ordered Zr1.5Hf0.5N (Amm2)
functional: PBEsol
computed band gap: 0.00 eV

MgCd2S3 (magnesium cadmium sulfide) (P-3m1)
functional: PBEsol
bulk modulus: 82 GPa

Ba-Ca-Zn compound BaCaZn (P4/nmm)
functional: r2SCAN+SOC
density of states within about 0.2 eV of the Fermi level: 0.913 states/eV per atom

rhombohedral LAO (R-3c), shear strain of +2.25% between the [1-100] and [11-20] directions
functional: GW (G0W0@HSE06)
computed smallest direct gap: 5.440 eV
lab value: unstrained LaAlO3 (perovskite, R-3c): band gap = 5.6 eV

Sb4SeTe5 (C2/m)
functional: r2SCAN+SOC
density of states within about 0.2 eV of the Fermi level: 0.222 states/eV per atom

VMgAgSO3 (P1)
functional: MACE-MPA-0 (machine-learned potential)
shear modulus (Hill average): 10.04 GPa
Young's modulus (Hill average): 27.02 GPa
Poisson's ratio (Hill average): 0.346
longitudinal speed of sound in a polycrystal: 3.572 km/s
transverse speed of sound in a polycrystal: 1.734 km/s
elastic Debye temperature: 218.5 K

W-Ir-Ru compound W2IrRu (I4/mmm)
functional: MACE-MPA-0 (machine-learned potential)
lowest optical phonon at the zone centre (negative if imaginary): 91.47 cm⁻¹

Al3P2Sb (I-4m2), on the lattice of Al3P2As
functional: PET-OMat-S (machine-learned potential)
lowest optical phonon at the zone centre (negative if imaginary): 62.52 cm⁻¹

LaTaTe4 (lanthanum tantalum telluride) (Cmc21)
functional: MACE-MPA-0 (machine-learned potential)
shear modulus (Hill average): 15.41 GPa
Young's modulus (Hill average): 40.75 GPa
Poisson's ratio (Hill average): 0.323
longitudinal speed of sound in a polycrystal: 2.877 km/s
transverse speed of sound in a polycrystal: 1.472 km/s
elastic Debye temperature: 154.2 K

Zn-Cu compound Zn2Cu (P4/nmm), (001) biaxial strain, ε = -3.6%
functional: PBEsol
lowest optical phonon at the zone centre (negative if imaginary): 72.02 cm⁻¹

Rb2AgAuTe2 (rubidium silver gold telluride) (P-6m2)
functional: PBEsol
remark: without LO-TO splitting
top optical phonon: 148 cm-1

NaLi2BiI6 (sodium lithium bismuth iodide) (R3)
functional: HSE06
energy of formation: -1.08 eV/atom